First-principles data

When HfTaMn in I4mm is calculated with r²SCAN, the energy of formation is 0.01 eV per atom. When the (210) surface of B2 ScMg in Pm-3m is calculated with r²SCAN, the surface energy is 1.17 J/m².